bare Cu(111), surface Cu atom (bonded to 9 Cu, and to I of the adsorbate; level with the adsorbate-free surface's top heavy atom; one of 11 alike) beside reacted GeI4 (split into GeI (on Cu) and 3 × I (on Cu)), coverage 1.14 per nm² / PBEsol ΔSCF on r²SCAN+rVV10 geometries (remark: its lab check passed, but had no case like this; other products may be lower) / Cu 2p3/2 core-level binding energy (CLBE, Fermi-level reference, aligned to one measured peak): 932.72 eV / XPS chemical shift of Cu 2p3/2 from the substrate component: -0.09 eV